GGA-PBE predicts that BaCa2PbO in P4/mmm, #123 (biaxial ε_∥ = +1%, (100) plane) has an energy difference ΔE with respect to the unstrained lattice of 1.095 meV/atom and an average in-plane stress (σ_xx + σ_yy)/2 (tensile > 0) of 0.712 GPa.

GGA-PBEsol predicts that HfWO5 in Pm (-3% biaxial strain in the (100) plane) (remark: doubtful) has an energy difference ΔE with respect to the unstrained lattice of 18.71 meV/atom.

PBEsol+D3(BJ) gives As3Sb in Pm, #6 (uniaxial [001] strain of +0.8%) an energy difference ΔE with respect to the unstrained lattice of 0.773 meV/atom and a uniaxial stress (tension positive) of 1.289 GPa.

GGA-PBEsol gives magnesium germanium nitride (MgGeN2) in P3m1, #156 (biaxial ε_∥ = -1.5%, (0001) plane) an energy difference ΔE with respect to the unstrained lattice of 6.086 meV/atom and an average in-plane stress (σ_xx + σ_yy)/2 (tensile > 0) of -5.114 GPa.

PET-OMat-S (machine-learned potential) gives PtNiGe in Pm, #6 (biaxial ε_∥ = -0.8%, (010) plane) an energy difference ΔE with respect to the unstrained lattice of 0.506 meV/atom and an average in-plane stress (σ_xx + σ_yy)/2 (tensile > 0) of -0.785 GPa.

PET-MAD-S 1.6 (machine-learned potential) gives Be2Zn3S4Se in R3m (+1.6% uniaxial strain along [11-20]) an energy difference ΔE with respect to the unstrained lattice of 1.515 meV/atom and a uniaxial stress (tension positive) of 1.668 GPa.

PET-OMAD-S (machine-learned potential) predicts that Ta5Ge3 in I4/mcm, #140 (biaxial ε_∥ = -0.5%, (001) plane) has an energy difference ΔE with respect to the unstrained lattice of 0.877 meV/atom and an average in-plane stress (σ_xx + σ_yy)/2 (tensile > 0) of -1.736 GPa.

MACE-MPA-0 (machine-learned potential) predicts that Zr2Mo2InTe8 in Imm2, #44 ((001)-plane biaxial strain: +1%, cell clamped out of plane) has an energy difference ΔE with respect to the unstrained lattice of 1.646 meV/atom and an average in-plane stress (σ_xx + σ_yy)/2 (tensile > 0) of 0.884 GPa.

GGA-PBEsol gives Na4BrCl3 in Pm-3m (+1.5% biaxial strain in the (001) plane) an energy difference ΔE with respect to the unstrained lattice of 1.256 meV/atom and an average in-plane stress (σ_xx + σ_yy)/2 (tensile > 0) of 0.809 GPa.

PET-OMat-S (machine-learned potential) gives zinc-blende InSb in F-43m (+3% biaxial strain in the (001) plane) an energy difference ΔE with respect to the unstrained lattice of 8.250 meV/atom and an average in-plane stress (σ_xx + σ_yy)/2 (tensile > 0) of 1.325 GPa.

PET-OMAD-S (machine-learned potential) predicts that Ta2Nb4AsP5 in Imm2, #44 (biaxial ε_∥ = -0.75%, (001) plane) has an energy difference ΔE with respect to the unstrained lattice of 1.727 meV/atom and an average in-plane stress (σ_xx + σ_yy)/2 (tensile > 0) of -2.398 GPa.

PET-OMat-S (machine-learned potential) gives Mg4TeO7 in F-43m, #216 ((001)-plane biaxial strain: -3.6%, cell clamped out of plane) an energy difference ΔE with respect to the unstrained lattice of 29.04 meV/atom and an average in-plane stress (σ_xx + σ_yy)/2 (tensile > 0) of -10.28 GPa.

PET-OMat-S (machine-learned potential) gives Cs2Pb2Br5I in Cmmm (+1.6% biaxial strain in the (010) plane) an energy difference ΔE with respect to the unstrained lattice of 2.967 meV/atom and an average in-plane stress (σ_xx + σ_yy)/2 (tensile > 0) of 0.635 GPa.

r²SCAN gives titania (TiO2) in P3_121, #152 (uniaxial [11-20] strain of -0.5%) an energy difference ΔE with respect to the unstrained lattice of 0.080 meV/atom and a uniaxial stress (tension positive) of -0.249 GPa.

PET-MAD-S 1.6+D3(BJ) (machine-learned potential) predicts that ordered BaHf0.5Zr0.5O3 in P4/mmm, #123 (uniaxial [001] strain of +2.25%) has an energy difference ΔE with respect to the unstrained lattice of 6.420 meV/atom and a uniaxial stress (tension positive) of 6.017 GPa.

PET-OMat-S (machine-learned potential) predicts that TlAlSSe in R3m, #160 ((0001)-plane biaxial strain: +2.25%, cell clamped out of plane) has an energy difference ΔE with respect to the unstrained lattice of 8.354 meV/atom and an average in-plane stress (σ_xx + σ_yy)/2 (tensile > 0) of 2.540 GPa.

LAK predicts that a two-dimensional crystal of GeSSe (biaxially strained in plane by +2%) (remark: doubtful: it includes the strain energy of another functional's geometry) has an energy difference ΔE with respect to the unstrained lattice of 3.742 meV/atom.

MACE-MPA-0 (machine-learned potential) predicts that GeSi5N8 in I-4 (+2% biaxial strain in the (001) plane) has an energy difference ΔE with respect to the unstrained lattice of 8.659 meV/atom and an average in-plane stress (σ_xx + σ_yy)/2 (tensile > 0) of 6.906 GPa.

PET-OMat-S (machine-learned potential) predicts that HfCoNiSi2 in I-4m2, #119 (biaxial ε_∥ = +3.6%, (110) plane) has an energy difference ΔE with respect to the unstrained lattice of 35.05 meV/atom and an average in-plane stress (σ_xx + σ_yy)/2 (tensile > 0) of 11.06 GPa.

GFN1-xTB (tight binding) gives GeSi2N4 in R3m (-2.4% uniaxial strain along [1-100]) an energy difference ΔE with respect to the unstrained lattice of 6.976 meV/atom and a uniaxial stress (tension positive) of -9.980 GPa.

PET-MAD-S 1.6 (machine-learned potential) predicts that Pb4C3Ge in P-43m, #215 (uniaxial [110] strain of +1.5%) has an energy difference ΔE with respect to the unstrained lattice of 1.300 meV/atom and a uniaxial stress (tension positive) of 1.258 GPa.

r²SCAN predicts that NaCl-type lithium hydride (uniaxial strain ∥ [110]: +3%, transverse dimensions constant) has an energy difference ΔE with respect to the unstrained lattice of 2.121 meV/atom and a uniaxial stress (tension positive) of 2.741 GPa.

GGA-PBEsol predicts that MnFeCo2 in Imm2, #44 ((001)-plane biaxial strain: +2.4%, cell clamped out of plane) (remark: doubtful) has an energy difference ΔE with respect to the unstrained lattice of 16.17 meV/atom.

PBEsol+D3(BJ) predicts that cubic LAO (biaxial ε_∥ = +0.8%, (001) plane) has an energy difference ΔE with respect to the unstrained lattice of 1.764 meV/atom and an average in-plane stress (σ_xx + σ_yy)/2 (tensile > 0) of 3.279 GPa.

PET-MAD-S 1.6+D3(BJ) (machine-learned potential) gives ScGaO3 in R3c (+2% biaxial strain in the (0001) plane, other dimensions held) an energy difference ΔE with respect to the unstrained lattice of 12.88 meV/atom and an average in-plane stress (σ_xx + σ_yy)/2 (tensile > 0) of 9.348 GPa.

GGA-PBEsol predicts that ScPb2TaO6 in Pmm2, #25 (biaxial ε_∥ = -0.5%, (001) plane) has an energy difference ΔE with respect to the unstrained lattice of 0.573 meV/atom and an average in-plane stress (σ_xx + σ_yy)/2 (tensile > 0) of -1.152 GPa.

MACE-MPA-0+D3(BJ) (machine-learned potential) gives Cs3ZnCl5 in I4/mcm, #140 (uniaxial [110] strain of +3%) an energy difference ΔE with respect to the unstrained lattice of 1.343 meV/atom and a uniaxial stress (tension positive) of 0.407 GPa.

SevenNet-l3i5 (machine-learned potential) predicts that Ba3Ti2SnO9 in Cmm2, #35 (uniaxial strain ∥ [010]: +2.4%, transverse dimensions constant) has an energy difference ΔE with respect to the unstrained lattice of 6.653 meV/atom and a uniaxial stress (tension positive) of 6.274 GPa.

r2SCAN+D4 gives ordered CuIn0.5Ga0.5O2 in P-6m2, #187 (uniaxial [0001] strain of +0.75%) an energy difference ΔE with respect to the unstrained lattice of 0.748 meV/atom and a uniaxial stress (tension positive) of 2.639 GPa.

EAM (force field) predicts that Ti7Cu3Al4 in P4mm (-3% biaxial strain in the (001) plane) has an energy difference ΔE with respect to the unstrained lattice of 6.225 meV/atom and an average in-plane stress (σ_xx + σ_yy)/2 (tensile > 0) of -2.319 GPa.

SevenNet-l3i5+D3(BJ) (machine-learned potential) predicts that HfSn2SiO8 in Cmm2 (-0.75% uniaxial strain along [010]) has an energy difference ΔE with respect to the unstrained lattice of 0.884 meV/atom and a uniaxial stress (tension positive) of -3.386 GPa.

SevenNet-0 (machine-learned potential) predicts that tetragonal indium monotelluride in I4/mcm, #140 (under +2.25% shear between [001] and [100]) has an energy difference ΔE with respect to the unstrained lattice of -0.011 meV/atom and a tangential stress of 0.026 GPa.